First-principles data

crystal  space group  system  theory  remark  highest Γ-point phonon frequency [cm^-1]
Ga2MoWO8F2  P-4m2  +1.6% strain along [100], no Poisson relaxation  DFT-HSE06  without LO-TO splitting  1037